crystal	symmetry	measured	theory	result
trigonal SbTe2	P-3m1, no. 164	-	r²SCAN+rVV10, for the best-conducting or the mean polarisation	energy of the lowest plasmon for the best-conducting or the mean polarisation 6.61 eV
YTeBr	P21/m	-	hybrid DFT (HSE06)	theoretical least direct gap 2.32 eV
cubic BaCl2	Fm-3m	-	DD-r²SCANH with spin-orbit coupling	theoretical band gap 8.66 eV
GeSF2	I-4m2	-	an optimally tuned hybrid (PBE-based, with a spin-orbit correction)	theoretical excess of the least direct gap over the band gap, by the optimally tuned hybrid 0.19 eV
tetragonal CaYb2Ga2H2	I4/mmm, no. 139	-	DFT-PBE	density 6.66 g/cm³; cohesive energy 2.68 eV/atom; states at Fermi level 0.66 per eV per atom
KIO3	R3c	KIO3 (monoclinic): density = 3.89 g/cm³ (298 K)	DFT (r2SCAN)	density 4.00 g/cm³; energy above competing phases -93 meV/atom; cohesive energy 3.12 eV/atom
monoclinic Nb2O5 (niobium pentoxide)	C2, no. 5	Nb2O5 (amorphous): band gap = 3.4 eV	hybrid DFT (HSE06)	theoretical band gap 3.69 eV
LiPt2Zn	Fm-3m	-	phonons alone in r²SCAN, at 300 K	mean free path of electrons at 300 K 30.3 nm